Calculated properties

## MoVS4 (P2/m)
PBEsol+DMFT results
largest lasting moment of a d shell in the paramagnet: 0.340 μB
largest instantaneous moment of a d shell: 1.856 μB
mass enhancement of the quasiparticles: 1.270

## La2SbTe (R-3m)
SevenNet-l3i5 (machine-learned potential) results
formation energy: -1.5 eV per atom

## F6MgTi (Fm-3m)
AM05 results
bulk modulus: 79 GPa

## Ba2MgS3 (Immm)
PET-OMAD-S (machine-learned potential) results
shear modulus (Hill average): 23.49 GPa
Young's modulus (Hill average): 60.60 GPa
Poisson's ratio (Hill average): 0.290
longitudinal speed of sound in a polycrystal: 4.423 km/s
transverse speed of sound in a polycrystal: 2.405 km/s
elastic Debye temperature: 266.5 K